| Formula | Symmetry | System | Functional | m_e* [mₑ] |
|---|---|---|---|---|
| Sr2CdF6 | Cmce | - | PBEsol | 0.62 |
| LiVSe2 | R3m | (0001) biaxial strain, ε = +0.75% | mBJ | 0.95 |